Computed values

According to r²SCAN+rVV10, a surface Ru atom (bonded to 9 Ru, and to 2 C and Hf of the adsorbate; 0.1 Å above the adsorbate-free surface's top heavy atom) beside intact adsorbed HfCp2Me2 on bare Ru(0001) slab (θ = 0.99 nm⁻²) (remark: partly dissociated, with a bond stretched by over 18%) has a smallest bond length d(Ru–Ru) of 2.62 angstrom, a longest Ru–Ru bond of 2.77 angstrom, a length of the shortest ruthenium–carbon bond to the adsorbate of 2.33 angstrom, a longest Ru–C bond length to the adsorbate of 2.45 angstrom and a Ru–Hf bond length to the adsorbate of 3.35 angstrom.